First-principles data

When the HfS2 monolayer/Ni (111) interface is calculated with r²SCAN+rVV10 with HSE06 band edges (remark: this method failed a lab check: a barrier's change between two contacts, against spectra), the n-SBH is 0.335 eV and the p-SBH is 1.72 eV.
We ran r²SCAN+rVV10 on cubic HfC (100) grown on α-V3S (110), lattice match 3 and found that its W_sep is 2.71 J/m², its shortest interatomic distance across the interface is 1.95 Å and its ΔΦ (HfC relative to V3S) is 0.716 eV.
We ran r²SCAN+rVV10 on the Cu (111)/Zr-terminated orthorhombic perovskite-type CaZrO3 (010) interface (remark: this method failed a lab check: a work of adhesion's change between two substrates) and found that its W_sep is 1.17 J/m², its work of adhesion (lesser of the work of separation and twice the metal surface energy) is 1.17 J/m² and its Young's contact angle is 112 °.
We ran r²SCAN+rVV10 on monoclinic BaBiO3 (111) grown on monoclinic As2Se3 (010) and found that its W_sep is 0.599 J/m², its shortest interatomic distance across the interface is 1.73 Å and its interface dipole (ID) is -0.613 eV.
We ran r²SCAN with HSE06 band edges on the interface between VSi2 and InAlP2 (001) (remark: this method failed a lab check: a barrier's change between two contacts on one III–V crystal; this method failed a lab check: a barrier's change between two nitrides or other such compounds on Si or Ge) and found that its n-SBH is 1.23 eV and its p-SBH is 1.00 eV.
We ran r²SCAN+rVV10 on monoclinic MoO2 (10-1) grown on rhombohedral Ga2O3 (01-12) (remark: this method failed a lab check: work of separation) and found that its W_sep is 2.28 J/m².
When tetragonal KAlF4 (001) grown on cubic CaO (100) is calculated with r²SCAN+rVV10, the W_sep is 0.341 J/m², the shortest interatomic distance across the interface is 2.59 Å and the interface dipole (ID) is -1.18 eV.
We ran r²SCAN+rVV10 with HSE06 band edges on the TaN (10-10) (P-6m2)/orthorhombic OsP2 (101) contact (remark: this method failed a lab check: a barrier's change between two metals on one substrate) and found that its n-SBH is -0.0647 eV and its p-SBH is 1.44 eV.
When Ti3Ta on amorphous HfO2 is calculated with r2SCAN (remark: a learned potential made the glass; this method failed a lab check: effective work function on HfO₂), the eWF is 3.56 eV.
When α-CaF2 (110) grown on cubic antiperovskite Sr3BiN (110) is calculated with r²SCAN+rVV10, the W_sep is 0.659 J/m², the shortest interatomic distance across the interface is 2.50 Å and the interface dipole (ID) is -0.333 eV.
When a vertical PtS2/BiOI heterostructure of monolayers is calculated with HSE06 with r²SCAN's spin-orbit shift, the computed band gap Eg of BiOI is 2.01 eV and the computed band gap Eg of PtS2 is 2.62 eV.
We ran r²SCAN+rVV10 on trigonal CuScS2 (11-20) grown on cubic BAs (111)B and found that its W_sep is 1.02 J/m², its shortest interatomic distance across the interface is 1.79 Å and its interface dipole (ID) is -0.112 eV.
We ran a dielectric-dependent hybrid with spin–orbit coupling on the SrZrO3/KTaO3 heterojunction, pseudomorphic on KTaO3(001) (remark: this method failed a lab check: barrier for electrons) and found that its conduction band lineup (KTaO3 measured from SrZrO3) is -1.91 eV.
We ran r2SCAN on BaMg5Bi4 (P-3m1) and found that its total magnetic moment per atom is 0.00 Bohr magnetons per atom.
We ran r2SCAN on Li2Cu3 (P-1) and found that its theoretical density is 5.16 g cm⁻³, its energy relative to competing phases is 16 meV atom⁻¹, its energy of cohesion is 2.99 eV atom⁻¹ and its DOS(EF) is 0.30 per eV per atom.
We ran r²SCAN+rVV10 on monoclinic MoTe2 (001) grown on fcc Cu (110) and found that its W_sep is 1.28 J/m², its shortest interatomic distance across the interface is 2.57 Å and its ΔΦ (MoTe2 relative to Cu) is 0.197 eV.
We ran r²SCAN+rVV10 with HSE06 band edges on a cubic CdTe (110)/cubic Si (110) heterostructure, lattice match 3 and found that its valence band lineup (CdTe measured from Si) is -0.600 eV and its conduction band lineup (CdTe measured from Si) is -0.424 eV. In experiments on the interface of Si with CdTe, the valence band offset is 0.75 eV (in size, amorphous Si on cleaved CdTe, photoemission) and the conduction band offset is 0.42 eV (in size, amorphous Si on cleaved CdTe, photoemission).
When Ruddlesden–Popper Ba3Sn2O7 is calculated with HSE06, the electron Fermi-surface complexity factor calculated with the HSE06 hybrid functional is 1, the smallest principal electron effective mass (HSE06) is 0.32 mₑ, the HSE06 conduction-band effective mass in the heavy-mass direction is 0.59 mₑ, the minimum same-k energy spacing from the lowest conduction band to the next near the conduction band minimum in HSE06 is 1.88 eV, the assured electron complexity factor (HSE06) is 1 and the assured HSE06 electron DOS effective mass is 0.38 mₑ.
When LaAl0.75Y0.25O3/Sr0.5Pb0.5Sn0.75Ge0.25O3 on SrTiO3(001) is calculated with a dielectric-dependent hybrid with spin–orbit coupling, the valence band lineup (LaAl0.75Y0.25O3 measured from Sr0.5Pb0.5Sn0.75Ge0.25O3) is -0.547 eV, the computed band gap Eg of LaAl0.75Y0.25O3 is 6.40 eV and the computed band gap Eg of Sr0.5Pb0.5Sn0.75Ge0.25O3 is 2.94 eV.
When cubic SrZrO3 (100) grown on trigonal TiS2 (0001) is calculated with r²SCAN+rVV10, the W_sep is 0.549 J/m², the shortest interatomic distance across the interface is 2.88 Å and the interface dipole (ID) is -0.679 eV.
We ran r²SCAN+rVV10 with HSE06 band edges on the CsCl-type ErMg (111)/grossite CaAl4O7 (100) contact (remark: this method failed a lab check: a barrier's change between two metals on one substrate; 4f levels left out) and found that its n-SBH is 1.05 eV and its p-SBH is 4.83 eV.
When the Mo (110)/K2NiF4-type Sr2TiO4 (001) interface is calculated with r²SCAN+rVV10 (remark: this method failed a lab check: a work of adhesion's change between two substrates), the W_sep is 1.25 J/m², the work of adhesion (lesser of the work of separation and twice the metal surface energy) is 1.25 J/m² and the Young's contact angle is 129 °.
When Fe5CoGa2 (Pbam) is calculated with r2SCAN, the incompressibility is 166 GPa.
When a tetragonal SnO2 (100)/calcium ferrite-type SrIn2O4 (001) heterostructure is calculated with r²SCAN+rVV10 with HSE06 band edges, the valence band lineup (SnO2 measured from SrIn2O4) is -1.32 eV and the conduction band lineup (SnO2 measured from SrIn2O4) is -1.95 eV.